DFT results

r2SCAN meta-GGA gives monoclinic magnesium manganese aluminum sulfide Mg2Mn3AlS8 (C2/m) an average volume per atom of 19.2 Å³ per atom.

r2SCAN meta-GGA predicts that monoclinic intermetallic CaLaAu2 (P2_1/m) has a spectral width of the hyperbolic regime of 0.00 eV and a ⟨ε2^inter⟩ (800–2500 nm) of 35.

r2SCAN meta-GGA predicts that tetragonal intermetallic Ti2MoPt (P4/mmm) has a bare plasma frequency ωpl of 4.94 eV, a √⟨v_F²⟩ of 5.29 ×10⁵ m/s, a ρ0λ product of 11.5 ×10⁻¹⁶ Ω m², a smallest principal plasma frequency of 4.19 eV, a ħω_p (max) of 6.16 eV and a ρ0λ along the best axis of 8.08 ×10⁻¹⁶ Ω m².

r2SCAN with spin–orbit coupling gives orthorhombic rubidium palladium oxide Rb2PdO2 (Immm) a hole-band spin splitting of 0.00 meV, a valence-band spin-splitting coefficient α of 0.00 eV Å, a CB spin splitting of 0.00 meV and a linear spin-splitting coefficient of the conduction band of 0.00 eV Å.

r2SCAN meta-GGA predicts that orthorhombic intermetallic BaAg2Ga6 (Immm) has a nearest-neighbour Ga–Ga distance of 2.49 Å, a first-neighbor distance r(Ag–Ga) of 2.61 Å and a first-neighbor distance r(Ba–Ga) of 3.34 Å.

r2SCAN meta-GGA gives hexagonal intermetallic Ti2Zn2GaAl (P-6m2) an average volume per atom of 15.2 Å³ per atom.

r2SCAN meta-GGA gives orthorhombic intermetallic BaZn2Al5 (Immm) an average volume per atom of 20.0 Å³ per atom.

r2SCAN meta-GGA predicts that orthorhombic intermetallic ZrTi2Rh2In3 (Amm2) (remark: metallic, and in good metals electrons carry most of the heat) has a B/G of 2.22, a longitudinal elastic wave velocity (vl) of 5.02 km s⁻¹, a transverse elastic wave velocity vt of 2.66 km s⁻¹, a mean acoustic wave velocity of 2.98 km s⁻¹, a ΘD of 335 K and a minimum lattice thermal conductivity of 0.82 W/m-K.